r²SCAN gives ordered Zr₀.₅Ti₀.₅Ta (F4̄3m, no. 216) a ΔE_f of 0.11 eV per atom.
r²SCAN predicts that AlB2-type TiU₂ has a cell volume per atom of 18.1 Å³ per atom.
r²SCAN gives Y4Pd3Al (Pmm2) an imaginary dielectric function ε_2 (interband only) at 3 eV of 7.9 and an imaginary dielectric function ε_2 (interband only) at 5 eV of 5.9.
r2SCAN+rVV10 predicts that TlNpBr6 (R-3) has a Np-site μ_spin magnitude (incl. SOC) of 2.29 μ_B and a total spin moment (SOC included) of 1.91 μB per formula unit.
r²SCAN predicts that Sc4CuAg3 (P4/mmm) has a compression modulus of 90 GPa.
r²SCAN predicts that MnMoP₂ (P6₃/mmc, no. 194) has a compression modulus of 148 GPa.
r2SCAN+rVV10 predicts that NaCsO (P4/nmm, no. 129) has a first-neighbor distance r(Na–O) of 2.35 Å and a first-neighbor distance r(Cs–O) of 3.06 Å.
r2SCAN+rVV10 gives EuLuCuTe3 (Cmcm) a Eu-site μ_spin magnitude (incl. SOC) of 6.89 μ_B and a total spin moment (SOC included) of 6.98 μB per formula unit.
r2SCAN shifted to the HSE06 gap predicts that TiCe₂Ca₃P₆ (C2/m, no. 12) has a n_∞ of 3.88, an ε_∞ of 15.0, a real part of the complex refractive index at 589 nm of 3.51, a long-wavelength refractive-index anisotropy of 0.518, a birefringence (λ = 589 nm) of 0.482 and a photon energy at which the direct absorption coefficient reaches 1 μm⁻¹ of 1.26 eV.
r²SCAN predicts that Ga₄AgSr₂Ge₃ (P4̄m2, no. 115) has a ΔE_f of -0.35 eV per atom.
r2SCAN+U+rVV10 predicts that CuSbF₅ (C2/c, no. 15) has a ΔE_f of -2.18 eV per atom.
r2SCAN shifted to the HSE06 gap predicts that Cu₂LiNaO₄ (Cm, no. 8) has a theoretical absorption edge offset above E_g of 0.35 eV, a photon energy at which the direct absorption coefficient reaches 10 μm⁻¹ of 3.30 eV, a direct optical absorption coefficient α at λ = 589 nm of 0.00 per μm and an ideal solar cell efficiency η (thickness L = 0.5 μm, direct absorption) of 8.7 %.
r2SCAN+rVV10 gives C₆H₉O₉P₃ (P1̄, no. 2) a first-neighbor distance r(H–O) of 1.00 Å, a first-neighbor distance r(C–H) of 1.08 Å, a C–C nearest-neighbor distance of 1.39 Å and a first-neighbor distance r(P–O) of 1.50 Å.
r²SCAN gives Ni₈FeB₂ (C2/m, no. 12) a highest spin moment in any atom-centred sphere of 3.17 μ_B.
r²SCAN predicts that La2CuAl6Si4 (R-3m) has a ρλ product along the least favorable axis of 102 ×10⁻¹⁶ Ω m².
r2SCAN+rVV10 predicts that BiIn₂As (I4̄2d, no. 122) has a cell volume per atom of 32.6 Å³ per atom.
r²SCAN gives RuIrPd (P3m1) a ΔE_f of 0.02 eV per atom.
r²SCAN gives PtRhMn₂ (I4/mmm, no. 139) a cell volume per atom of 14.2 Å³ per atom.
r²SCAN gives LiCm(CN₂)₂ (P2₁/m, no. 11) a hole mass 6° off the bc-plane normal of 0.71 m0, a hole effective mass along the b axis of 1.1 m0 and a hole effective mass at 6° from the c axis of 5.7 m0.
r²SCAN predicts that Ga₂ZnPdCa (I4̄m2, no. 119) has a real part ε_1 of the complex permittivity for 633 nm light of -11 and an imaginary part of the dielectric constant at a wavelength of 633 nm of 11.
r2SCAN+U shifted to the HSE06 gap gives CrRaF₆ (C2/m, no. 12) a n_∞ of 1.62, an ε_∞ of 2.64, a real part of the complex refractive index at 589 nm of 1.65, a long-wavelength refractive-index anisotropy of 0.070, a birefringence (λ = 589 nm) of 0.079 and an Abbe number of 33.
r2SCAN+U gives Sr2TaMoO6 (Fm-3m) a theoretical electronic band gap of 1.66 eV.
r²SCAN predicts that NbAlO₄ (C2/m, no. 12) has an E above hull of 14 meV/atom, an energy of cohesion of 6.64 eV per atom and a ρ_calc of 4.33 g/cm³.
r²SCAN predicts that La5Sn2Si (Pbam) has a total spin moment (SOC included) of 2.69 μB per formula unit.
r²SCAN gives LaMgPd4In2 (R-3m) a ΔE_f of -0.73 eV per atom.
r²SCAN gives PtCu5 (Cm) a Cu–Cu nearest-neighbor distance of 2.46 Å and a first-neighbor distance r(Pt–Cu) of 2.58 Å.
r²SCAN gives GaBiAg₂S₄ (Pmn2₁, no. 31) an E above hull of 54 meV/atom, an energy of cohesion of 3.26 eV per atom, a ρ_calc of 5.38 g/cm³ and a formation energy per atom including spin-orbit coupling of -0.387 eV per atom.
r²SCAN gives Y₅Si₂Te (I4/mcm, no. 140) a first-neighbor distance r(Y–Si) of 2.88 Å and a first-neighbor distance r(Y–Te) of 3.28 Å.
r²SCAN predicts that ZnCuTi (P6̄m2, no. 187) has a compression modulus of 129 GPa.
r2SCAN+rVV10 gives CrSbTe₄ (C2/m, no. 12) a chromium 3d density of states at the Fermi energy per eV per chromium atom of 0.26, an antimony 5s density of states at the Fermi energy per eV per antimony atom of 0.11, an antimony 5p density of states at the Fermi energy per eV per antimony atom of 0.11, a tellurium 5s density of states at the Fermi energy per eV per tellurium atom of 0.011 and a tellurium 5p density of states at the Fermi energy per eV per tellurium atom of 0.61.
r²SCAN predicts that Zn₄CuSr₂Ge₃ (P4̄m2, no. 115) has an ω_p of 4.05 eV, a v_F,rms of 6.54 ×10⁵ m/s, an electrical resistivity times electron MFP of 20.8 ×10⁻¹⁶ Ω m², a minimum unscreened plasma frequency of 2.93 eV, a largest intraband plasma frequency of 4.51 eV and a ρλ product along the best axis of 16.6 ×10⁻¹⁶ Ω m².
r2SCAN+rVV10 gives C₁₄H₈Mn₂N₂O₁₀ (P2₁/c, no. 14) a 2p-projected electron count per N site in the occupied bands of 3.3, a nitrogen 2p band centre (filled states only, valence band top at zero) of -5.45 eV, a 1s-projected electron count per H site in the occupied bands of 0.5, a hydrogen 1s band centre (filled states only, valence band top at zero) of -7.78 eV, a 3d-projected electron count per Mn site in the occupied bands of 5.2 and a manganese 3d band centre (filled states only, valence band top at zero) of -1.50 eV.